Computed values

Crystal	System	Theory	Remark	Vertical ionization energy [eV]	Adiabatic ionization energy (AIE) [eV]	Vertical electron affinity [eV]	EA_ad [eV]	Vertical photodetachment energy of the anion [eV]
gaseous AlMe(dmae)	name: (2-dimethylaminoethoxo)(methyl)aluminium	CCSD(T)//ωB97X-D3(BJ)	not checked against measurements	6.01	4.90	0.09	0.40	0.78